Simulation summary

Crystal & Symmetry & Method & Vzz(Cl) [10²¹ V/m²] & EFG asymmetry parameter η at Cl & NQR frequency ν(³⁵Cl) [MHz] & Magnitude of the quadrupole coupling constant (QCC) of ³⁵Cl [MHz] \\
\hline
Br5ClGe & P1 & r²SCAN & 45.12 & 0.01 & 44.56 & 89.13 \\
Cl2O2Te & Cmce & r²SCAN+D4 & 32.12 & 0.00 & 31.73 & 63.46 \\
HCFC-31 (CH2ClF) & P2_1 & r²SCAN & 34.33 & 0.09 & 33.96 & 67.83 \\
CsICl2 & R-3m & r²SCAN & 22.16 & 0.00 & 21.89 & 43.77 \\
hydrogen chloride (HCl) & P2_13 & r²SCAN+rVV10 & 30.23 & 0.00 & 29.86 & 59.72 \\
GaPCl8 & P-4m2 & r²SCAN+D4 & 32.51 & 0.03 & 32.11 & 64.22 \\